Simulation summary

Sc5Cu4Al (space group P4/mmm), (110) surface, 9.1 Å film; r²SCAN+D3(BJ)-ATM; surface formation energy: 1.61 J m-2
In₂GaPSb₂ (space group I-4m2, #119), (100) face, 4.4 Å film; r2SCAN; surface formation energy: 0.43 J m-2
Ca₂ZnNAs (space group P2₁/m, #11), (100) face, 19.0 Å film; SOGGA (remark: doubtful: it includes the strain energy of another functional's geometry); surface formation energy: 0.81 J m-2
Sc₆Au₅Ag (space group Cmmm, #65), (010) face, 7.2 Å film; PBEsol; surface formation energy: 1.28 J m-2
Sc₅Al₃ (space group I4/mmm, #139), (100) face, 6.5 Å film; HSE06 (remark: doubtful: it includes the strain energy of another functional's geometry); surface formation energy: 1.33 J m-2
SrCu2Se2 (space group P-3m1), (11-20) surface, 8.2 Å film; HSE06; surface formation energy: 0.40 J m-2
NpIr2Si2 (space group P4/nmm), (100) surface, 4.1 Å film; r2SCAN (remark: not the ground state; doubtful: it includes the strain energy of another functional's geometry); surface formation energy: 1.78 J m-2
CoTi2Si2 (space group P4/mbm), (100) surface, 11.8 Å film; LDA (remark: doubtful: it includes the strain energy of another functional's geometry); surface formation energy: 2.79 J m-2
BeZn3Se4 (space group I-42m), (100) surface, 8.3 Å film; r2SCAN; surface formation energy: 1.19 J m-2
V2Al3 (space group P4132), (001) surface, 10.0 Å film; PET-OMat-S (machine-learned potential); surface formation energy: 1.74 J m-2
ScInAl (space group P-6m2), (11-20) surface, 13.9 Å film; HSE06 (remark: doubtful: it includes the strain energy of another functional's geometry); surface formation energy: 0.88 J m-2
CoPdNi2 (space group P4/mmm), (110) surface, 9.1 Å film; vdW-DF2 (remark: doubtful: it includes the strain energy of another functional's geometry); surface formation energy: 1.37 J m-2